Computed values

At the rev-vdW-DF2 level, an ordered monolayer of the sulfonic acid C10H5F17O3S (R-SO3H → RSO3* + ½ H2, R = 1H,1H,2H,2H-perfluorodecyl) on bare Cu(100) (3.16 molecules per nm², 1 per cell) (remark: this kind of calculation missed its lab check; such tilts were far too large) shows a tilt of the tails from the surface normal of 42 degrees.

At the rev-vdW-DF2 level, an ordered monolayer of the sulfonic acid C8H18O3S (R-SO3H → RSO3* + H*, R = octyl, H* on a surface anion) on bare rutile TiO2(110) (5.23 molecules per nm², 2 per cell) (remark: this kind of calculation missed its lab check; sensitive to the slab's thickness; not every molecule is bonded to the surface; protons moved, so the layer isn't quite the equation's product) shows a monolayer thickness (from the uncoated surface's top atom to the molecules', not counting H) of 12.2 Å.

According to optB88-vdW//rev-vdW-DF2, CHNH surface species on a Ni₂Al₃(101̄1) slab with aluminum termination (remark: the same calculation in rev-vdW-DF2 missed its lab check) has a formation energy (against CH4(g), NH3(g) and H2(g)) of -0.01 eV.

At the DD-r2SCAN level, Ta on Hf's site next to Y on Hf's site in monoclinic HfO2 in P21/c (in its lowest form at each charge) (remark: not checked against measurements) shows a lowest principal value of the elastic dipole (positive if it expands the crystal) (charge 0) of 1.9 eV, a middle principal value of the elastic dipole (positive if it expands the crystal) (charge 0) of 3.9 eV and a highest principal value of the elastic dipole (positive if it expands the crystal) (charge 0) of 7.6 eV.

According to PBEsol on rescaled r2SCAN geometries, S migration by the interstitial mechanism in Ta in Im-3m (remark: not checked against measurements) has a migration barrier for diffusion in three dimensions (without zero-point energy) of 1.21 eV and a migration barrier for diffusion in three dimensions (with zero-point energy from r2SCAN) of 1.19 eV.

At the transition-state theory on r2SCAN+rVV10 level, the etch step (*Si)SiF3 + Br(g) → *Si• + SiBrF3(g) (Br• breaking the last Si-Si back bond; once the site has reacted with 2 F2) on Si(110), with one F on each top Si atom (1.25 nm² cell) (remark: this method missed its lab check on barriers; a lower path may exist; semilocal DFT tends to lower or remove radicals' barriers) shows a log10 of the rate constant of crossing the barrier in s⁻¹ (from the adsorbed state, 25 °C) of 5.3 and a log10 of the rate constant of crossing the barrier in s⁻¹ (from the adsorbed state, 250 °C) of 8.3.

According to HSE, the Mg–F complex (Mg_{Si}–Fᵢ) in 4H-silicon carbide (charge-state-specific ground-state geometry) (remark: the spin is unsure; not checked against measurements) has a change in formation energy at a hydrostatic volume change of -1.5% (charge +1, Fermi level at the valence band top) of 332 meV, a change in formation energy at a hydrostatic volume change of +1.5% (charge +1, Fermi level at the valence band top) of -325 meV, a change in formation energy at -2% biaxial strain in the (001) plane (charge +1, Fermi level at the valence band top) of 646 meV, a change in formation energy at +2% biaxial strain in the (001) plane (charge +1, Fermi level at the valence band top) of -523 meV, a change in formation energy at -1% strain under uniaxial stress along [100] in the most favourable orientation (charge +1, Fermi level at the valence band top) of 174 meV and a change in formation energy at +1% strain under uniaxial stress along [100] in the most favourable orientation (charge +1, Fermi level at the valence band top) of -91 meV.

According to r2SCAN ΔSCF on r2SCAN+rVV10 geometries, a surface O atom (bonded to 3 Zn, and to Xe of the adsorbate; 1.4 Å below the adsorbate-free surface's top heavy atom) beside reacted XeF2 (split into FXe (on O) and F (on Zn)) on fluorinated wurtzite ZnO(101̄0) (F coverage 11.9 nm⁻²) (at a coverage of 0.75/nm²) (remark: its lab check passed, but had no case like this; the surface is metastable, as it has a lower form; other products may be lower) has a core-level O 1s binding energy (from the vacuum level of the adsorbate-free surface, calibrated to one measured line) of 537.51 eV, a core-level O 1s binding-energy shift (relative to the substrate's own line) of 0.33 eV, an initial-state part of the O 1s shift (relative to the substrate's own line) of 0.38 eV and a final-state (screening) part of the O 1s shift (relative to the substrate's own line) of -0.05 eV.

According to r2SCAN on r2SCAN+rVV10 geometries, intact adsorbed PH3 on bare Ge(100) in the p(2×2) buckled-dimer reconstruction (at a coverage of 0.78/nm²) has a shift of the vacuum level by the adsorbate (relative to the adsorbate-free surface) of -0.64 eV.

At the rev-vdW-DF2 level, the band of the bend of OH bonded to Si (mixed with the Si-O stretch of OH bonded to Si; motion of the slab's own bonds; 2 modes per cell) at the reacting site before the step O-H* + SiMe3Cl → O-SiMe2Cl* + CH4 on hydroxylated (101) face of α-cristobalite SiO₂ with 4.9 OH nm⁻² present as single silanols (1.6 nm² surface cell) (remark: such values missed their lab check in r2SCAN+rVV10) shows a harmonic wavenumber (intensity-weighted mean) of 977 cm-1.

At the HSE06 ΔSCF on r2SCAN+rVV10 geometries level, a surface O atom (bonded to 2 Zr, and to Al of the adsorbate; 0.2 Å below the adsorbate-free surface's top heavy atom) beside the adsorbed product of the step O-H* + AlCl3 → O-AlCl2* + HCl on hydroxylated monoclinic ZrO2(001), with 7.5 bridging OH per nm² (coverage 0.93 per nm²) (remark: its lab check passed, but had no case like this; the product may have lower forms) shows a core-level O 1s binding energy (from the vacuum level of the adsorbate-free surface, calibrated to one measured line) of 535.55 eV and a core-level O 1s binding-energy shift (relative to the substrate's own line) of 0.50 eV.

At the r2SCAN ΔSCF on r2SCAN+rVV10 geometries level, a Br atom (bonded to Ti of the surface; one of 2 alike) of reacted Br2 (split into 2 × Br (on Ti)) on clean C54 TiSi₂(001) surface (at a coverage of 0.64/nm²) (remark: not checked against measurements; the thin slab distorts; the surface is metastable, as it has a lower form; other products may be lower) shows a core-level Br 3d5/2 binding-energy shift (relative to Br bonded to Br in gaseous Br2, after adding the adsorbate-free surface's work function) of -5.27 eV, an initial-state part of the Br 3d5/2 shift (relative to Br bonded to Br in gaseous Br2, after adding the adsorbate-free surface's work function) of -2.36 eV and a final-state (screening) part of the Br 3d5/2 shift (relative to Br bonded to Br in gaseous Br2, after adding the adsorbate-free surface's work function) of -2.91 eV.

According to ωB97M-V/SMD//B3LYP-D4, TS3 for Si–O cleavage by H₃PO₄ in the SiO₂ cluster model Si(OH)₃-OSi(OH)₃ in aqueous solution (2 further explicit waters, etchant at 1 mol/L, associative path; at this point: Si-O breaks) has a Si-O Wiberg bond order (bond to the leaving group) of 0.19, an intrinsic atomic orbital charge on the central Si of 1.92 e and an intrinsic atomic orbital charge on the leaving O of -0.88 e.

At the GGA-PBEsol level, ZB ZnO containing 16.7% lithium and 16.7% yttrium (cation basis) (zero external stress, random alloy modelled by one Zn₃₂Li₈Y₈O₄₈ SQS) (remark: not checked against measurements) shows a lattice constant a of 4.617 Å.

According to LDA, anatase TiO₂:Bi,H (1 Bi replacing Ti, 1 interstitial H, 16-formula-unit cell) (most stable configuration found, fully relaxed, Pm symmetry, ideal anatase axes, a ≤ b) (remark: the same calculation in PBEsol on the r2SCAN+rVV10 structure missed its lab check) has an optical permittivity along a of 6.84, an optical permittivity along b of 6.62 and an optical permittivity along c of 6.17.

At the HSE06 + one-dimensional multiphonon theory level, the Sn–H complex (Sn_{Ga}–Hᵢ) in wurtzite gallium nitride in P6₃mc (μ_tot(q = +2) = 0 μB, μ_tot(q = +1) = 1 μB, q = +2 in a metastable atomic configuration) (remark: one charge is never the lowest (negative U); the pair isn't bound at some charges; one vibration describes it poorly; such values missed their lab check badly, and real capture can be far faster) shows a direct multiphonon capture cross-section at 300 K (hole capture at charge +1) of 1.4e-22 cm², a direct multiphonon capture cross-section at 150 K (hole capture at charge +1) of 1.5e-23 cm², a direct multiphonon capture cross-section at 450 K (hole capture at charge +1) of 7.4e-22 cm², a direct multiphonon capture coefficient at 300 K (hole capture at charge +1) of 1.4e-15 cm³/s and an activation energy of the capture cross-section near 300 K (hole capture at charge +1) of 0.10 eV.